Computed values

Within r2SCAN, the (010) surface of TiRuO3 [P21/m] (11.0 Å film) is found to have a surface energy of 1.6 J/m². Within HSE06, the (11-20) face of Pd₂La₂SiAs [No. 187] (8.6 Å slab) (remark: doubtful: it includes the strain energy of another functional's geometry) is found to have a surface energy of 1.3 J/m². The (100) surface of SrYSe2F [P4/nmm] (6.1 Å film) was studied in HISS (remark: doubtful: it includes the strain energy of another functional's geometry), where its surface energy equals 0.9 J/m². Within PET-OMat-S (machine-learned potential), the (100) face of Mo₂WNb [No. 71] (9.5 Å slab) is found to have a surface energy of 3.3 J/m².